DFT results

When P diffusion along the coincidence interface of Ru(0001) with Ti-terminated TiN(111) (matched at 16:13 surface cells, rotated by 13.9°, TiN strained by 0.3% and 0.3%) is calculated with PBEsol (remark: the same calculation in r2SCAN missed its lab check; an idealized interface), the migration barrier of the pair of substitutional P and a vacancy on Ru sites (along [2-1-10]) is 2.37 eV, the migration barrier of the pair of substitutional P and a vacancy on Ru sites (along [01-10]) is 2.37 eV, the migration barrier of the P interstitial or interstitialcy (along [2-1-10]) is 1.53 eV and the migration barrier of the P interstitial or interstitialcy (along [01-10]) is 1.53 eV.